First-principles data

When Si on O's site in β-Ga2O3 [C2/m] (threefold (two tetrahedral Ga neighbors) O site, neutral, Si relaxed off the site) is calculated with r²SCAN, the distance from Si to O (the nearest O among the neighbors of Si and of its starting site) is 1.79 Å, the stretching force constant between Si and O (the nearest O among the neighbors of Si and of its starting site) is 10.7 eV/Å², the distance from Si to Ga (the 3 nearest Ga among the neighbors of Si and of its starting site) is 2.22 Å and the stretching force constant between Si and Ga (the 3 nearest Ga among the neighbors of Si and of its starting site) is 14.5 eV/Å².